First-principles data

Formula	Space group	Theory	Result	measured
orthorhombic NbIBrCl₂	Immm	r²SCAN+rVV10	4d orbital population per Nb atom (occupied states) 3.8; 5p orbital population per I atom (occupied states) 4.9; barycentre of the filled part of the I 5p band referenced to the valence band edge Ev -2.41 eV; 4p orbital population per Br atom (occupied states) 5.3; barycentre of the filled part of the Br 4p band referenced to the valence band edge Ev -2.52 eV; 3p orbital population per Cl atom (occupied states) 5.3	-
orthorhombic Sc₃Ir₂Ga₉	Immm	r²SCAN	absorptive part of the interband relative permittivity at 0.5 eV 31; absorptive part of the interband relative permittivity at 0.75 eV 27; absorptive part of the interband relative permittivity at 1 eV 28; absorptive part of the interband relative permittivity at 1.25 eV 30; absorptive part of the interband relative permittivity at 1.5 eV 33; absorptive part of the interband relative permittivity at 2 eV 27	-
monoclinic K₂TeSe₃	P2₁/c	HSE	computed bandgap 2.5 eV	-
tetragonal ThCoBN	P4/nmm	r²SCAN	absolute value of the nuclear quadrupole coupling constant of cobalt 3.53 MHz; highest ν_NQR(Co) 0.755 MHz; EFG tensor eigenvalue Vzz for B -0.42 ×10²¹ V/m²; electric field gradient asymmetry η at the boron nucleus 0.00; absolute value of the nuclear quadrupole coupling constant of boron 0.408 MHz; highest ν_NQR(B) 0.204 MHz	-
tetragonal Ca₂HfPt₄Ga₃	P4̄m2	r²SCAN	volume 19 Å^3/atom	-
orthorhombic W₂Rh₅Pt	Amm2	r²SCAN	absorptive part of the interband relative permittivity at 0.5 eV 63; absorptive part of the interband relative permittivity at 0.75 eV 45; absorptive part of the interband relative permittivity at 1 eV 40; absorptive part of the interband relative permittivity at 1.25 eV 34; absorptive part of the interband relative permittivity at 1.5 eV 39; absorptive part of the interband relative permittivity at 2 eV 46	-
monoclinic MgMnCl₆	C2	r²SCAN+U+rVV10	bulk modulus divided by modulus of rigidity 1.82; longitudinal sound velocity 3.55 km/s; transverse speed of sound 2.00 km/s; Debye sound velocity vD 2.22 km/s; T_Debye 233 K; minimum lattice contribution to the thermal conductivity 0.52 W m-1 K-1	-
ErAG (Er₃Al₅O₁₂)	-	r²SCAN	bulk modulus divided by modulus of rigidity 1.66; longitudinal sound velocity 7.35 km/s; transverse speed of sound 4.25 km/s; Debye sound velocity vD 4.72 km/s; T_Debye 639 K; minimum lattice contribution to the thermal conductivity 1.8 W m-1 K-1	Debye temperature = 630 K